First-principles data

CuAuTe2 (R-3m) was studied in GGA-PBE, where its DOS near EF (about ±0.2 eV) equals 0.515 states/eV per atom and its average vF equals 8.139 10⁵ m/s. SnGe3 (P3m1) (+1.5% biaxial strain in the (11-20) plane) was studied in vdW-DF-cx, where its V/N equals 27.3 Å³ per atom.